Q: What does HSE give for Hf-site Mn in ZrHfO4 in Pc, no. 7 (polar orthorhombic phase, Hf and Zr in alternate (001) planes, charge -1, spin 2, about C1 symmetry, nucleus: Zr with 7 O at 2.04 to 2.25 Å, 3.37 Å from the atom with the most spin)?
A: The net spin within the atom's Voronoi cell is 0.002 electrons, the l = 0 projected spin population in the atom's PAW sphere is 0.001 electrons and the integrated d spin density inside the atomic PAW sphere is 0.001 electrons.

Q: What does r2SCAN on HSE06 geometries give for Si on Hf's site next to Si on Hf's site in monoclinic HfO2 in P21/c (charge +1, spin 1/2, about C1 symmetry, nucleus: Hf with 7 O at 2.03 to 2.27 Å, 3.39 Å from the atom with the most spin)?
A: The net spin within the atom's Voronoi cell is -0.001 electrons.

Task: estimate the r2SCAN on HSE06 geometries result for a defect pair of Sn-site Al and O-site N in rutile SnO2 in P42/mnm, no. 136 (charge -1, spin 1/2, about C2v symmetry, nucleus: Sn with 6 O at 2.04 to 2.07 Å, 4.78 Å from the atom with the most spin).
Answer: net spin within the atom's Voronoi cell -0.001 electrons

Q: What does r2SCAN on HSE06 geometries give for a defect pair of a Si-on-C antisite defect and an interstitial F atom in 4H-SiC in P63mc, no. 186 (4H polytype, charge 0, spin 1/2, on the hexagonal site of C, about Cs symmetry, nucleus: C with 4 Si at 1.86 to 1.90 Å, 3.17 Å from the atom with the most spin) (remark: this charge is never the stable one)?
A: The net spin within the atom's Voronoi cell is 0.060 electrons.

Q: What does DD-PBE0 on HSE06 geometries give for a defect pair of a Pt substitutional and a Sn substitutional in Si (charge -1, spin 1/2, about C1 symmetry, nucleus: Si with 1 Pt at 2.31 Å and 3 Si at 2.33 to 2.37 Å, 2.31 Å from the atom with the most spin) (remark: sensitive to the k-mesh)?
A: The net spin within the atom's Voronoi cell is 0.155 electrons.

Task: estimate the PBEsol on HSE06 geometries result for Y on La's site next to interstitial O in hexagonal La2O3 in P-3m1 (charge -1, spin 1/2, about Cs symmetry, nucleus: La with 7 O at 2.35 to 2.73 Å, 3.93 Å from the atom with the most spin) (remark: this charge is never the stable one).
Answer: net spin within the atom's Voronoi cell 0.013 electrons

Q: What does DD-PBE0 on HSE06 geometries give for Ge on Si's site next to S on O's site in α-quartz SiO2 in P3221 (charge -1, spin 1/2, about C1 symmetry, nucleus: Ge with 3 O at 1.81 to 1.84 Å and 1 S at 2.39 Å, part of the defect and with the most spin) (remark: a lower, rearranged state exists)?
A: The net spin within the atom's Voronoi cell is 0.412 electrons.

Task: estimate the DD-PBE0 on HSE06 geometries result for Zr-site W in monoclinic ZrO2 in P21/c, no. 14 (charge +1, spin 1/2, about C1 symmetry, nucleus: Zr with 7 O at 2.05 to 2.27 Å, 3.44 Å from the atom with the most spin).
Answer: net spin within the atom's Voronoi cell 0.007 electrons

Q: What does r2SCAN on HSE06 geometries give for Cl on O's site next to La on Al's site in alpha-Al2O3 in R-3c (charge 0, spin 1/2, about C1 symmetry, nucleus: Cl with 3 Al at 2.13 to 2.25 Å and 1 La at 2.61 Å, part of the defect, 2.61 Å from the atom with the most spin) (remark: this charge is never the stable one)?
A: The net spin within the atom's Voronoi cell is 0.049 electrons.

Task: estimate the PBEsol on HSE06 geometries result for a defect pair of a Si-on-Hf antisite defect and an O vacancy in zircon-type HfSiO4 (charge +1, spin 1/2, about Cs symmetry, nucleus: Hf with 8 O at 2.10 to 2.28 Å, 3.65 Å from the atom with the most spin) (remark: this charge is never the stable one).
Answer: net spin within the atom's Voronoi cell 0.013 electrons

Task: estimate the PBEsol on HSE06 geometries result for Co on Si's site in zinc-blende SiGe in F-43m (an ordered alloy, charge -2, spin 3/2, about Td symmetry, nucleus: Si with 4 Ge at 2.39 to 2.40 Å, 7.86 Å from the atom with the most spin, mean of 12 alike).
Answer: net spin within the atom's Voronoi cell 0.012 electrons